Computed values

compound; space group; method; result
smirnite (Bi2O2(TeO3)); -; r2SCAN+rVV10; formation energy -1.3 eV/atom
Sr2Ni5Si3; P-3m1; r2SCAN+rVV10; "spin polarisation of the current, negative for the minority spin 0.0 %; root-mean-square Fermi velocity 5.83 10⁵ m/s; lowest plasma frequency of any direction 0.29 eV; resistivity times mean free path 12.0 10⁻¹⁶ Ω m²; resistivity times mean free path, along the best axis 8.0 10⁻¹⁶ Ω m²; highest plasma frequency of any direction 6.24 eV"